DFT results

LiNbO3-type LiTaO3, Te dopant on a Ta site, with 12.5% tellurium / r2SCAN / a 5.144 Å / cell parameter along the c axis 13.83 Å / average distance from the dopant site to its 6 nearest neighbors 2.035 Å / relative variation of the volume per atom 0.500 %
calcium niobium nitride (Ca2NbN3) (Cmc2_1), C dopant on a N site (5-fold site), with 16.7% carbon / HSE06 / a 11.40 Å / b 6.707 Å / cell parameter along the c axis 5.253 Å / mean separation between the doped site and its nearest neighbour (NN) 2.030 Å / relative variation of the volume per atom 3.657 %
TiNiCu2, (010) film, about 8 Å thick (on the ordered crystal's own axes) / PBEsol / a 5.067 Å / b 5.536 Å / average nearest-neighbor distance ⟨d_NN⟩ 2.398 Å / thickness t measured between outermost atomic centres 5.682 Å
Mg-Ru-Ni-Al compound MgRuNiAl (F-43m) / r2SCAN / a 5.951 Å
copper gold fluoride (CuAuF5) (C2/c), Cr dopant on a Cu site, substitution level 1/4 / rVV10 / a 6.520 Å / b 8.214 Å / cell parameter along the c axis 7.096 Å / average distance from the dopant site to its 4 nearest neighbors 1.919 Å / relative variation of the volume per atom -1.902 %
WMoGeSi3 (P4mm), +0.75% biaxial strain in the (001) plane / PBEsol / a 3.249 Å / cell parameter along the c axis 7.895 Å
niobium telluride (NbTe4) (C2/c), Co dopant on a Nb site, substitution level 1/6 / PBEsol / a 9.184 Å / b 9.172 Å / cell parameter along the c axis 6.825 Å / average distance from the dopant site to its 8 nearest neighbors 2.768 Å / relative variation of the volume per atom 0.361 %
Ge4SeTe3 (P2/c) / r2SCAN / a 7.217 Å / b 8.687 Å / cell parameter along the c axis 7.234 Å / calculated density 5.872 g/cc / average nearest-neighbor distance ⟨d_NN⟩ 2.720 Å / ∠(a, c) of the conventional cell 110.3 deg
Ga6Se5S (P3m1) / r2SCAN+D3(BJ) / a 3.727 Å / cell parameter along the c axis 23.96 Å
magnesium cobalt phosphide (MgCo2P2) (I4/mmm), Sr dopant on a Mg site, substitution level 1/5 / r2SCAN / a 3.815 Å / cell parameter along the c axis 9.059 Å / average distance from the dopant site to its 16 nearest neighbors 2.978 Å / relative variation of the volume per atom 5.325 %
Ru-Co-Ni-Al compound RuCoNi2Al4 (P4/mmm), In dopant on a Ru site, substitution level 1/4 / PBEsol / a 5.846 Å / cell parameter along the c axis 2.884 Å / average distance from the dopant site to its 14 nearest neighbors 2.773 Å / relative variation of the volume per atom 2.552 %
Sr2SbBr (R-3m), Te dopant on a Sb site, substitution level 1/7 / r2SCAN / a 4.786 Å / cell parameter along the c axis 22.16 Å / average distance from the dopant site to its 6 nearest neighbors 3.314 Å / relative variation of the volume per atom -1.241 %